Calculated properties

Compound & Symmetry & Functional & ΔEf [eV/atom] \\
\hline
In2Sn & C2/m & r²SCAN & 0.05 \\
CdBeSe2 & Pmc21, No. 26 & r²SCAN & -0.80 \\
Nb2OsPtSn2 & I-42d, No. 122 & r²SCAN & -0.49 \\
Sr2CeNpN4 & P2/m, No. 10 & r²SCAN & -1.39 \\
BaNi2As4 & I4/mmm & r²SCAN & -0.54 \\
ordered BaSn0.5Ge1.5 & Fmmm, No. 69 & r²SCAN & -0.55 \\
La2AuGa12 & P4/nbm, No. 125 & r²SCAN & -0.43 \\
ordered TiTa1.5Nb0.5 & P21/m, No. 11 & r²SCAN & 0.06 \\
SrAg2NpCl8 & P-1, No. 2 & r²SCAN+rVV10 & -1.82 \\
Y6RuZn5 & Cmmm, No. 65 & r²SCAN & -0.41 \\
RbCdAuS2 & Pcca, No. 54 & r²SCAN+rVV10 & -0.83 \\
Zr3Zn & Pm-3n, No. 223 & r²SCAN & -0.12 \\
Hf2Ta2AlC3 & P63/mmc, No. 194 & r²SCAN & -0.84 \\
Li2Tl2GeTe4 & Fmm2, No. 42 & r²SCAN+rVV10 & -0.54 \\
Mg2IrAg & Fm-3m, No. 225 & r²SCAN & -0.29 \\
CaAg2SbS4 & I-4m2, No. 119 & r²SCAN & -0.71 \\
Ge(BF4)2 & C2/m, No. 12 & r²SCAN+rVV10 & -2.77 \\
MgVPd2 & P4/mmm, No. 123 & r²SCAN & -0.44 \\
CsInPo2 & I4/mcm, No. 140 & r²SCAN+rVV10 & -0.75 \\
Ag3CrO4Cl & P4/nmm & r²SCAN & -1.05 \\
Y2Ni2Si & Immm & r²SCAN & -0.64 \\
NaPuBr4 & C2/m, No. 12 & r²SCAN+rVV10 & -1.85 \\
Ra2CuGe2O7 & P-421m, No. 113 & r²SCAN+U & -2.22 \\
Rh3SiB & P21/m, No. 11 & r²SCAN & -0.56 \\